Computed values

[r2SCAN+rVV10] polar orthorhombic (Pca21) HfO2 with Ca on 3.12% of the cation sites and compensating vacancies on 1.56% of the O sites, (111) film at -1% biaxial strain, one quasi-random Hf31CaO63 cell, uniform polarization reversal with oxygen crossing the cation planes, through Pbcm (remark: not checked against measurements): activation barrier for ferroelectric switching = 160.3 meV per formula unit, E_reversed − E_initial (dopants fixed in place) = 0.2 meV per formula unit, Ps along c (ΔP/2) = 65.5 μC/cm2, spontaneous polarization in the film thickness direction = 38.6 μC/cm2
[r2SCAN+rVV10//rev-vdW-DF2] reaction H2* → 2 H* on Si-terminated tetragonal MoSi2(112) precovered with 16.9 F per nm², 1.24 nm² cell (remark: the same calculation in rev-vdW-DF2 missed its lab check on clean surfaces' barriers; the surface itself rearranges; the barrier may be too high, as the path starts above the reactants' lowest state; the layer rearranges into a higher form than its reference, and a lower one may exist; may include a further rebuilding of the surface; the saddle is mainly another motion than the bond's breaking): ETS − EIS, with the adsorbed reactant as initial state = 1.26 eV, reverse reaction barrier with respect to separately adsorbed products = 1.40 eV
[r2SCAN ΔSCF on r2SCAN+rVV10 geometries] α-cristobalite SiO2(101) slab with single (Q3) silanols at a coverage of 4.9 nm⁻², Cl atom (in AlCl3; bonded to Al; one of 6 alike) of reacted Al2Cl6 (split into 2 × AlCl3 (on O)), coverage 0.61 per nm² (remark: not checked against measurements; other products may be lower): chemical shift ΔEb of the chlorine 2p3/2 binding energy relative to chlorine bonded to aluminum in Al2Cl6 vapour = -1.38 eV, initial-state term of ΔEB(Cl 2p3/2) relative to Cl attached to Al in Al2Cl6 gas = -0.80 eV, final-state term of ΔBE(Cl 2p3/2) vs. gas-phase Al2Cl6 (reference Cl bonded to Al) = -0.58 eV
[HISS] N_O in a-In2O3, at an O site originally bonded to In at 2.15 Å, In at 2.17 Å, In at 2.20 Å, In at 2.33 Å (remark: a learned potential made the glass; not checked against measurements, and a related check on crystals missed; one site in one model): reaction energy ΔE for V_O (charge 0) + ½N2 → filled site (charge -1) with EF at the conduction band minimum (negative if favourable) = 0.49 eV, reaction energy ΔE for V_O (charge +2) + ½N2 → filled site (charge -1) with EF at the conduction band minimum (negative if favourable) = 0.31 eV
[r2SCAN+rVV10 with PBEsol's Born charges and ε∞] perovskite CaTiO3 with 2 interstitial H and 1 Ca vacancy in 8 formula units, lowest arrangement found, stress-free, space group P1, pseudocubic axes a ≤ b ≤ c, single domain at 0 K and fixed strain (remark: this method missed its lab check; seems to include a switch that may be irreversible; the cell is polar, so this may be a frozen ferroelectric's response; r2SCAN+rVV10 overestimates undoped CaTiO3's permittivity): relative permittivity εr in the a direction from the D–E chord between ±1 MV/cm = 152, induced dipole moment per unit volume along a at 1 MV/cm (stiffer bias polarity) = 9.76 μC/cm2, stored energy density ∫E dP from 0 to 1 MV/cm along a, in the stiffer sense = 4.33 J/cm³, induced polarization along the a axis at 1 MV/cm for the softer field polarity = 16.93 μC/cm2, stored energy density ∫E dP from 0 to 1 MV/cm along a, in the softer sense = 7.79 J/cm³
[DFT-HSE06] zinc-blende Si0.5Ge0.5 [F-43m, cubic], V_Si–H_i center, an ordered alloy, charge 0, spin 1/2, about Cs symmetry, nucleus: H with 1 Ge at 1.54 Å, part of the defect, 2.82 Å from the atom with the most spin: eigenvalue of A(¹H) closest to zero = -2.63 MHz, intermediate-magnitude principal value of the ¹H hyperfine tensor = -3.57 MHz, largest-magnitude principal value of the ¹H hyperfine tensor = 6.48 MHz
[CCSD(T)//ωB97X-D3(BJ)] gas-phase DI process e⁻ + FeH2(CO)2 → FeH2(CO)⁺ + CO + 2e⁻ accompanied by isomerization of the fragment ion (remark: not checked against measurements; some of this molecule's thresholds have a large triples correction): thermochemical threshold Eth(0 K) = 8.03 eV
[HSE06 on r2SCAN geometries] Si3Ge (P-4m2) with Al on 12.5% of the Ge sites (1.5×10²¹ cm⁻³), ordered alloy, periodic array of neutral dopants, at the undoped r2SCAN lattice, no spin-orbit coupling (remark: not checked against measurements): energy of the conduction valley at 0.33 of the way from Γ to Z relative to the band edge (undoped host) = 0.180 eV, change on doping in the energy of the conduction valley at 0.33 of the way from Γ to Z relative to the band edge = -0.040 eV
[r2SCAN+rVV10] bare wz-ZnO(10-10), reaction ZnCl2(THF)2* + 2 H* (on O) → Zn vacancy holding 2 H + ZnCl2(THF)2(g) at a top Zn atom (originally bonded to 3 O), 1.34 nm² cell (remark: not checked against measurements; a state may be metastable): ΔE_des of the etch product = 3.16 eV
[a collision-limit estimate on ωB97M(2)//PBE0-D3(BJ)] gas-phase reaction GeCl3(OtBu) → GeCl2(OtBu) + Cl (remark: not checked against measurements): log10(k∞,max/s⁻¹) at 200 °C = -24.8, log10(k∞,max/s⁻¹) at 300 °C = -17.4, log10(k∞,max/s⁻¹) at 400 °C = -12.3
[CCSD(T)//ωB97X-D3(BJ)] the gas-phase dissociative electron attachment e⁻ + Se(tBu)Cl → Se(tBu)⁻ + Cl (remark: not checked against measurements): thermochemical threshold Eth(0 K) = 0.77 eV
[harmonic transition-state theory on r2SCAN+rVV10//rev-vdW-DF2] reaction Ru(EtCp)* → Ru(cyclo[C(CHCH3)CHCHCHCH])* + H* on Al-terminated RuAl(100) (remark: the same calculation in rev-vdW-DF2 missed its lab check on barriers): log10 of the rate constant of the forward reaction in s⁻¹ at 200 °C = -0.5, log10 of the rate constant of the forward reaction in s⁻¹ at 300 °C = 1.8, log10 of the rate constant of the forward reaction in s⁻¹ at 400 °C = 3.5, base-10 logarithm of the per-site reverse rate constant in s⁻¹ at 300 °C and unit coverages = 9.2
[r2SCAN-D4/SMD//B3LYP-D4] the aqueous cleavage of the Si-N bond of Si(CH3)(OH)2-NHSiH3 (a cluster model of SiCN) by F⁻, 3 further explicit waters, etchant at 1 mol/L, associative path (remark: this method missed its lab check): G(reactant complex) − G(separated reactants) at 25 °C = 12.2 kJ mol⁻¹, free energy of the Si–F bond-forming transition state TS1 relative to the isolated reactants at 25 °C = 51.7 kJ mol⁻¹, free energy of intermediate 1 (adduct) at 25 °C with respect to the separated reactants = 43.5 kJ mol⁻¹, Gibbs energy ΔG of transition state 2 (transfer of hydrogen) relative to the infinitely separated reactants at 25 °C = 64.4 kJ mol⁻¹, free energy of intermediate 2 (an adduct) with respect to the isolated reactants at 25 °C = 58.4 kJ mol⁻¹, ΔG(separated reactants → product complex) at 25 °C = -9.4 kJ mol⁻¹
[HSE06 ΔSCF on r2SCAN geometries] a-In–Ga–Zn–O with cation ratio In:Ga:Zn = 4:2:3, In atom (neighbours O at 2.09, 2.18, 2.22, 2.27 and 2.43 Å; H at 1.80 Å; nearest metal In at 3.08 Å; 1.8 Å from the defect) at an O vacancy holding two H (charge +2; as one H on metal and a hydroxyl; the missing O was bonded to 3 In; nearest metals In at 2.1 Å, In at 2.5 Å, Zn at 2.8 Å, In at 2.9 Å and Zn at 3.4 Å) (remark: not checked against measurements; a learned potential made the glass; without the cell's charged background, about 0.2 eV higher per unit of positive charge): In 3d core-level shift (CLS) from the mean In binding energy in the pristine film = 0.07 eV
[DFT-HSE06] wurtzite AlN [P63mc], Ti on Al's site next to interstitial H, in its lowest form at each charge (remark: not checked against measurements): CTL (0/-1) referenced to the valence band edge, cell volume changed hydrostatically by -1.5% = 4.199 eV, CTL (0/-1) referenced to the valence band edge, cell volume changed hydrostatically by +1.5% = 4.082 eV, ε(0/-1) − E_VBM at -2% biaxial (001) strain = 4.457 eV, ε(0/-1) − E_VBM at +2% biaxial (001) strain = 3.804 eV, Fermi level above EV at which the stable charge state changes between 0 and -1, for the lowest-energy defect orientation at -1% strain under uniaxial stress along [100] = 4.211 eV, Fermi level above EV at which the stable charge state changes between 0 and -1, for the lowest-energy defect orientation at +1% strain under uniaxial stress along [100] = 4.082 eV
[DFT-r2SCAN] hexagonal SiC (4H, P6₃mc) with 3.0×10²¹ Bi atoms/cm³ occupying 6.25% of the C positions, periodic array of neutral dopants, site beside 4 Si (hexagonal), at the undoped r2SCAN lattice, site symmetry 3m (remark: not checked against measurements; another form is close in energy, and other methods may prefer it): direction-averaged linear strain of the lattice at zero stress = 2.564 %, Δc/c upon cell relaxation = 3.150 %, relative linear expansion perpendicular to c expected on cell optimization = 2.270 %, linear lattice strain per unit dopant concentration = 8.48 Å3, theoretical ΔEg from dopant-induced strain only = -0.040 eV
[rev-vdW-DF2] dissociation of adsorbed CH3C(CH)OH into adsorbed CH2C(CH)OH and H on Cu(111) (remark: not checked against measurements): ΔE_rxn (species adsorbed separately) = 0.63 eV
[ωB97X-D3(BJ)] gaseous Al(SiH2Cl)Cl2: μ = 1.29 D
[r2SCAN+rVV10] InGaZnO4 (amorphous, 6.9 surface OH per nm²), surface O atom (bonded to 3 Ga; 2.6 Å below the adsorbate-free surface's top heavy atom) beside intact adsorbed AlMe2Cl, coverage 0.86 per nm² (remark: one small patch, and a learned potential made the glass; the surface is metastable, as it has a lower form; a bond of the surface opens): minimum O–Ga bond length = 1.85 Å, max. O-Ga bond distance = 2.05 Å
[r2SCAN-D4//PBE0-D3(BJ)] the gas-phase reaction [LiEt]2 → 2 LiEt: dissociation enthalpy at 298 K = 194.7 kJ mol⁻¹
[ωB97M-V without VV10//ωB97X-D3(BJ)] gaseous GeMe(SiH3), name: methyl(silyl)germanium (remark: not checked against measurements): mean electronic polarisability at zero frequency = 12.3 Å3
[r2SCAN+rVV10] AlMe3 adsorbed on GaN(0001), with NH2 on three in four of the top Ga atoms and NH3 on the rest, coverage 0.95 per nm², intact (remark: not checked against measurements; the slab has an unscreened polarization field; counts from the monomer, though the vapour can be largely dimers): adsorption energy, defined as E(adsorbate/surface) − E(surface) − E(free adsorbate) = -1.15 eV
[rev-vdW-DF2//r2SCAN+rVV10] otherwise H-covered Si(001)-2×1 with rebonded SB steps, reaction SiH3CH3(g) → SiH3* + CH3* (dissociative adsorption) at two neighbouring rebonded atoms at a step's foot (bare Si and bare Si), 4.73 nm² cell (remark: r2SCAN+rVV10 missed its lab check on barriers): ΔE‡ (from the adsorbed state) = 0.88 eV, apparent barrier referenced to separated reactants = 0.56 eV, activation energy of the reverse reaction = 3.06 eV, energetic span of the reaction path (largest rise from any state to a later one) = 0.88 eV
[r2SCAN+rVV10] tetragonal (P4mm) PbTiO3(001) sandwiched between short-circuited Al(001) electrodes, 17 cation planes thick, ending in TiO2, fcc Al strained to fit the film, abrupt single-domain model (remark: the same calculation in HSE06 missed its lab check; sensitive to the k-mesh; carriers spilled into the film in r2SCAN+rVV10, so barriers and fields reflect a pinned band edge, not the interface): Φn (P pointing away from the interface) = -0.08 eV, Φn (P pointing toward the interface) = -0.23 eV, φBp at the interface where P points from the electrode into the film = 2.06 eV, φBp at the interface where P points from the film into the electrode = 2.21 eV